Calculated properties

- gaseous Mn(CO)4⁻, triplet, anion of: tetracarbonylmanganese: B2GP-PLYP-D3(BJ)//ωB97X-D3(BJ) (remark: the singlet is spin-contaminated, so the true gap is probably about twice this) ΔE_elec(singlet − triplet) 0.60 eV
- gaseous MoOCl(OH), name: chloro(hydroxo)oxomolybdenum: B2GP-PLYP-D3(BJ)//ωB97X-D3(BJ) (remark: the singlet is spin-contaminated, so the true gap may differ much) ΔE_elec(singlet − triplet) 0.23 eV
- gaseous Te(SiH3)⁺, triplet, cation of: (silyl)tellurium: PBE0-D3(BJ)//ωB97X-D3(BJ) (remark: the singlet is spin-contaminated, so the true gap is probably about twice this) ΔE_elec(singlet − triplet) 0.35 eV
- gaseous SOCl⁻, triplet, anion of: chlorooxosulfur: B2GP-PLYP-D3(BJ)//ωB97X-D3(BJ) (remark: a ground state's spin is unsure) ΔE_elec(singlet − triplet) 0.11 eV
- gaseous Sn(hmds)⁻, triplet, anion of: (bis(trimethylsilyl)amido)tin: r²SCAN-D4//ωB97X-D3(BJ) (remark: the singlet is spin-contaminated, so the true gap is probably about twice this) ΔE_elec(singlet − triplet) 0.20 eV
- gaseous Rh(O)H2⁺, triplet, rearranged, cation of: dihydridooxorhodium: r²SCAN-D4//ωB97X-D3(BJ) (remark: the singlet is spin-contaminated, so the true gap is probably about twice this) ΔE_elec(singlet − triplet) 0.34 eV
- gaseous RhOBr2⁻, triplet, anion of: dibromooxorhodium: PBE0-D3(BJ)//ωB97X-D3(BJ) (remark: the singlet is spin-contaminated, so the true gap is probably about twice this) ΔE_elec(singlet − triplet) 0.24 eV
- gaseous NiBr⁺, triplet, cation of: nickel monobromide: B2GP-PLYP-D3(BJ)//ωB97X-D3(BJ) (remark: the singlet is spin-contaminated, so the true gap is probably about twice this; a ground state's spin is unsure) ΔE_elec(singlet − triplet) -0.05 eV
- gaseous WF(OH), name: fluoro(hydroxo)tungsten: ωB97M-V//ωB97X-D3(BJ) (remark: the singlet is spin-contaminated, so the true gap is probably about twice this; a ground state's spin is unsure) ΔE_elec(singlet − triplet) 0.35 eV
- gaseous BiS⁻, triplet, anion of: bismuth monosulfide: PBE0-D3(BJ)//ωB97X-D3(BJ) (remark: the singlet is spin-contaminated, so the true gap is probably about twice this) ΔE_elec(singlet − triplet) 0.21 eV
- gaseous TaBr, name: tantalum monobromide: r²SCAN-D4//ωB97X-D3(BJ) (remark: the singlet is spin-contaminated, so the true gap is probably about twice this; a ground state's spin is unsure) ΔE_elec(singlet − triplet) -0.02 eV
- gaseous Ir(OH), name: hydroxoiridium: B2GP-PLYP-D3(BJ)//ωB97X-D3(BJ) (remark: the singlet is spin-contaminated, so the true gap is probably about twice this) ΔE_elec(singlet − triplet) 0.33 eV
- gaseous MoOFCl, name: chlorofluorooxomolybdenum: r²SCAN-D4//ωB97X-D3(BJ) (remark: the singlet is spin-contaminated, so the true gap is probably about twice this) ΔE_elec(singlet − triplet) 0.19 eV
- gaseous MoCl(CO)5⁺, triplet, cation of: pentacarbonylchloromolybdenum: ωB97M-V//ωB97X-D3(BJ) (remark: the singlet is spin-contaminated, so the true gap is probably about twice this) ΔE_elec(singlet − triplet) 0.24 eV
- gaseous FeI2(CO)3, name: tricarbonyldiiodoiron: PBE0-D3(BJ)//ωB97X-D3(BJ) (remark: a ground state's spin is unsure) ΔE_elec(singlet − triplet) 0.08 eV, electronic energy difference E(quintet) − E(triplet) 0.27 eV
- gaseous Ti(OMe)⁻, triplet, anion of: methoxotitanium: ωB97M-V//ωB97X-D3(BJ) (remark: the singlet is spin-contaminated, so the true gap is probably about twice this) ΔE_elec(singlet − triplet) 0.40 eV
- gaseous Hf(O)H⁺, triplet, rearranged, cation of: hydridooxohafnium: B2GP-PLYP-D3(BJ)//ωB97X-D3(BJ) ΔE_elec(singlet − triplet) -0.01 eV
- gaseous WBr5⁻, triplet, anion of: tungsten pentabromide: B2GP-PLYP-D3(BJ)//ωB97X-D3(BJ) (remark: the singlet is spin-contaminated, so the true gap is probably about twice this) ΔE_elec(singlet − triplet) 0.33 eV
- gaseous MoCpCl2⁻, triplet, anion of: dichloro(cyclopentadienyl)molybdenum: ωB97M-V//ωB97X-D3(BJ) (remark: the singlet is spin-contaminated, so the true gap may differ much) ΔE_elec(singlet − triplet) 0.31 eV
- gaseous RuH2F⁻, triplet, anion of: fluorodihydridoruthenium: B2GP-PLYP-D3(BJ)//ωB97X-D3(BJ) (remark: the singlet is spin-contaminated, so the true gap is probably about twice this) ΔE_elec(singlet − triplet) 0.48 eV
- gaseous NiO(OH)⁻, triplet, anion of: hydroxooxonickel: B2GP-PLYP-D3(BJ)//ωB97X-D3(BJ) (remark: the singlet is spin-contaminated, so the true gap is probably about twice this) ΔE_elec(singlet − triplet) 0.53 eV
- gaseous TaHCl⁻, triplet, anion of: chlorohydridotantalum: B2GP-PLYP-D3(BJ)//ωB97X-D3(BJ) (remark: the singlet is spin-contaminated, so the true gap is probably about twice this; a ground state's spin is unsure) ΔE_elec(singlet − triplet) 0.25 eV
- gaseous ReI4⁺, triplet, cation of: rhenium tetraiodide: PBE0-D3(BJ)//ωB97X-D3(BJ) (remark: the singlet is spin-contaminated, so the true gap is probably about twice this) ΔE_elec(singlet − triplet) 0.25 eV
- gaseous MoF2Cl3⁻, triplet, anion of: trichlorodifluoromolybdenum: r²SCAN-D4//ωB97X-D3(BJ) (remark: the singlet is spin-contaminated, so the true gap is probably about twice this) ΔE_elec(singlet − triplet) 0.36 eV
- gaseous N(OH), name: hydroxonitrogen: r²SCAN-D4//ωB97X-D3(BJ) (remark: the singlet is spin-contaminated, so the true gap may differ much) ΔE_elec(singlet − triplet) 0.38 eV
- gaseous MoCl4(NEtMe)⁻, triplet, anion of: tetrachloro(ethylmethylamido)molybdenum: B2GP-PLYP-D3(BJ)//ωB97X-D3(BJ) (remark: the singlet is spin-contaminated, so the true gap is probably about twice this) ΔE_elec(singlet − triplet) 0.36 eV
- gaseous MoCpH, name: (cyclopentadienyl)hydridomolybdenum: r²SCAN-D4//ωB97X-D3(BJ) (remark: the singlet is spin-contaminated, so the true gap is probably about twice this; a ground state's spin is unsure) ΔE_elec(singlet − triplet) 0.26 eV
- gaseous PdCl⁺, triplet, cation of: palladium monochloride: B2GP-PLYP-D3(BJ)//ωB97X-D3(BJ) (remark: the singlet is spin-contaminated, so the true gap is probably about twice this) ΔE_elec(singlet − triplet) 0.16 eV
- gaseous FeH(CO)3⁺, triplet, cation of: tricarbonylhydridoiron: PBE0-D3(BJ)//ωB97X-D3(BJ) (remark: the singlet is spin-contaminated, so the true gap is probably about twice this) ΔE_elec(singlet − triplet) 0.48 eV
- gaseous HfCp⁻, triplet, anion of: (cyclopentadienyl)hafnium: B2GP-PLYP-D3(BJ)//ωB97X-D3(BJ) (remark: spin-contaminated; more diffuse functions might bind the anion more) ΔE_elec(singlet − triplet) 0.06 eV
- gaseous PtF4, name: platinum tetrafluoride: PBE0-D3(BJ)//ωB97X-D3(BJ) (remark: the singlet is spin-contaminated, so the true gap is probably about twice this) ΔE_elec(singlet − triplet) 0.25 eV
- gaseous V(NH2)2⁺, triplet, cation of: diamidovanadium: PBE0-D3(BJ)//ωB97X-D3(BJ) (remark: the singlet is spin-contaminated, so the true gap is probably about twice this) ΔE_elec(singlet − triplet) 0.51 eV